Crystal, Case, Functional, Remark, Result
"hydroxylated wurtzite ZnO(0001), with 5.6 bridging OH per nm²", "In atom (in C2H6In; bonded to 2 C, and to 2 O of the surface) of reacted InMe3 (split into C2H6In (on O) and CH3 (on Zn)), coverage 0.92 per nm²", r2SCAN+rVV10, the slab has an unscreened polarization field; other products may be lower, shortest In–C bond length 2.16 Å; largest bond length d(In–C) 2.17 Å; d(In–O_surf) 2.15 Å; z coordinate relative to the highest non-hydrogen atom of the slab without adsorbate 2.1 Å
amorphous Al2O3 with 7.2 F per nm², "In atom (bonded to 3 C, and to F of the surface) of intact adsorbed InMe3, coverage 0.90 per nm²", r2SCAN+rVV10, "one small patch, and a learned potential made the glass; the surface is metastable, as it has a lower form; at best metastable, as a reacted form is lower; a bond of the surface opens", shortest In–C bond length 2.13 Å; largest bond length d(In–C) 2.52 Å; d(In–F_surf) 2.22 Å; z coordinate relative to the highest non-hydrogen atom of the slab without adsorbate 1.3 Å